Computed values

[HSE] HfWO4 [C2/m]: calculated direct gap Eg,dir = 0.812 eV
[r²SCAN] Ti3N4 [Pnma]: formation energy = -1.59 eV per atom
[r²SCAN] tetragonal GaAlAu10Sr2 [P-4m2, No. 115], ε_[001] = -1%, uniaxial: average lateral strain = 0.335 %
[GGA-PBEsol] tetragonal Ni4WTi5 [P4/mmm, No. 123]: calculated band gap Eg = 0.00 eV